1. reaction Ru(C2H5)Cp(CO)2* → RuCp(CO)2* + C2H5* on Ru(10-15) precovered with 4.1 C2H5 per nm², slab area 1.69 × 10⁻¹⁴ cm² per cell: RPBE//rev-vdW-DF2 (remark: the reactant is unbound in this method, so this means little) barrier height from the adsorbed reactant to the transition state 0.75 eV
2. ZnTe [F-43m], P on Te's site, charge -1, no free-carrier scattering, 1e20 defects/cm³: HSE06 (partly with r2SCAN force constants) + T-matrix and Boltzmann transport (remark: the same calculation in r2SCAN missed its lab check on dopants that give free carriers) phonon thermal conductivity at room temperature with the defect's mass mismatch but unchanged force constants 15.1 W m-1 K-1
3. the reaction CH2CH* → CH2* + CH* on Al-terminated D023-ZrAl3(110): harmonic transition-state theory on rev-vdW-DF2 (remark: this method missed its lab check on barriers) log10 of the rate constant of the forward reaction in s⁻¹ at 200 °C 1.6, log10 of the rate constant of the forward reaction in s⁻¹ at 300 °C 3.6, log10 of the rate constant of the forward reaction in s⁻¹ at 400 °C 5.0, log10 of the backward rate constant in site⁻¹ s⁻¹ at 300 °C and unit coverages -1.3
4. product complex of the gas-phase silylation Ni(EtCp)2 + SiH4 → Ni(EtCp)(SiH3) + EtCpH, triplet; EtCpH: 1-ethylcyclopentadiene: ωB97M-V//ωB97X-D3(BJ) (remark: not checked against measurements) enthalpy relative to the separated reactants at 298 K 92.1 kJ/mol
5. interstitial O near the interface of SiO2 on the polar faces of GaN, 0.2 Å into the GaN from interface 1, the Ga face, (0001), of GaN against SiO2, bonded to 2 Ga + 1 N at charge +2, bonded to 3 Ga at charge -2, Fermi level at the VBM of GaN, against O2 molecules: HSE06 (remark: one site in one model; not checked against measurements) formation energy, charge state +2 0.10 eV, formation energy, charge state +1 -0.29 eV, formation energy, charge state 0 0.21 eV, formation energy, charge state -1 2.62 eV, formation energy, charge state -2 4.71 eV
6. HfF4(100) with a single HfF4 unit added, reaction HfH3* + F* + SiH4(g) → HfH4* + SiH3F(g) at the added Hf atom (originally bonded to 6 F), periodic surface cell, 1.52 nm² in area: RPBE//r2SCAN+rVV10 (remark: not checked against measurements) ligand uptake energy (negative = exothermic) -0.56 eV
7. cubic TiN (titanium(III) nitride) [Fm-3m, no. 225], antimony diffusing interstitially: r2SCAN q_Bader(Sb) at the transition state 0.39 e, local magnetic moment on Sb in the transition state 0 Bohr magnetons, transition-state relaxation volume 35.9 Å3, minimum Sb-N distance at the transition state 2.06 Å, minimum Sb-Ti distance at the transition state 2.36 Å
8. bilayer of BiTeI (Te-Bi-I from the bottom) on BiTeI (I-Bi-Te from the bottom) in AcB BaC stacking, stacking listed bottom to top, anions in uppercase: rev-vdW-DF2 (remark: not checked against measurements; sensitive to the choice of valence shells) energy above the AcB CbA stacking 98.90 meV per unit cell, vertical separation between the closest atomic planes of neighboring layers 3.965 Å